Computed values

| Formula | Space group | Case | Method | Remark | Result |
|---|---|---|---|---|---|
| GaP | F-43m | interstitial Ni at the Ga core of the 30° Shockley partial, Burgers vector 1/6⟨112⟩, line along ⟨110⟩, glide plane (111), core structure: glide set, with its core atoms paired along the line, one defect per 15.4 Å of line | r²SCAN | - | nearest-neighbor distance of Ni in bulk, q = 0 2.26 Å; net charge on the nickel atom from Löwdin population analysis, for the bulk defect with total charge 0 0.52 e; relaxation volume in the bulk, charge state 0 6.0 Å³ |
| aqueous peracetic acid–HF oxidation of the Si–Si bond of Si(SiH3)3–SiH3 as a molecular model of silicon | - | 3 more H2O in the explicit shell, preassociated etchant at 1 mol/L, alternative to the lowest route, oxidation in one elementary step | r²SCAN-D4/SMD//B3LYP-D4 | this method missed its lab check; a structure keeps a stray imaginary mode | Gibbs energy of activation at 25 °C taken as the largest increase from the reactants or any preceding minimum 85.5 kJ mol⁻¹ |